Calculated properties

Ti-Nb-Al compound TiNbAl6 [P4/mmm, no. 123] by vdW-DF (remark: doubtful: it includes the strain energy of another functional's geometry) -> energy of mixing from TiAl3 and NbAl3 in the Pm-3m structure -1.836 meV/atom